Calculated properties

compound, case, theory, remark, result
α-cristobalite SiO2(101) surface with 4.9 single silanol groups per nm², "Ir atom (in a molecule with no bond to the surface; bonded to 9 C) of intact adsorbed (1,5-cyclooctadiene)(ethylcyclopentadienyl)iridium, 0.61 nm⁻² coverage", HSE06 ΔSCF on r²SCAN+rVV10 geometries, not checked against measurements; less sure for a transition metal in a compound, core-level Ir 4f7/2 binding-energy shift (relative to Ir bonded to 9 C in gaseous Ir(EtCp)(cod)) 0.25 eV
a-Ga2O3, "O atom (neighbours Ga at 1.87 Å (which has 3 O), Ga at 1.95 Å (5 O), Ga at 1.95 Å (4 O); 1.91 Å from the defect) at an O vacancy with one H 3.0 Å away (charge 0; as H on metal; the missing O was bonded to 3 Ga; the metals nearest to the vacant site are Ga at 1.2 Å, Ga at 1.8 Å, Ga at 2.5 Å, Ga at 3.1 Å and Ga at 3.2 Å)", LAK on r²SCAN geometries, not checked against measurements; a learned potential made the glass; this form is never the stable one in HSE06, isotropic ¹⁷O hyperfine coupling -38.8 MHz; principal ¹⁷O hyperfine value (smallest in size) -24.0 MHz; principal ¹⁷O hyperfine value (middle in size) -24.5 MHz; principal ¹⁷O hyperfine value (largest in size) -67.9 MHz